Computed values

Within r²SCAN, cubic potassium calcium fluoride is found to have a bulk modulus of 55 GPa.